Calculated properties

Compound  Space group  Functional  Remark  Result
Rb2SiSe3  P-1  DFT-LDA  -  hole conductivity effective mass (directional harmonic mean) 1.562 m0
cubic InCo2Ti  Fm-3m, cubic  r2SCAN+rVV10  doubtful  electronic DOS in a window of about ±0.2 eV centered on the Fermi energy 0.467 states/eV per atom; average band velocity magnitude at EF 3.620 10⁵ m/s; spin polarisation in the vicinity of the Fermi level 23.19 %; largest atomic spin magnetic moment 0.980 μ_B
tetragonal ULi3O4  I4/mmm, tetragonal  MACE-MPA-0 (machine-learned potential)  -  softest optical mode frequency at q = 0 (negative if unstable) -32.80 cm⁻¹
In3AlSbAs3  Pmm2  TASK  -  hole conductivity effective mass (directional harmonic mean) 0.143 m0